Computed values

Crystal	System	Method	Interatomic distance d_C–O from the defect C, averaged over 2 adjacent O atoms [Å]
monoclinic hafnium dioxide	titanium–carbon complex (TiHf–CO), C1-symmetric defect at the 3-fold O site, q = +4	RPBE at r2SCAN's lattice	1.324